First-principles data

| Crystal | Symmetry | System | Functional | Remark | Highest-frequency Γ mode without LO–TO splitting [1/cm] |
|---|---|---|---|---|---|
| La4Y2O9 | R3, No. 146 | +0.5% equibiaxial strain in (0001) | MACE-MPA-0 (machine-learned potential) | without LO-TO splitting | 500 |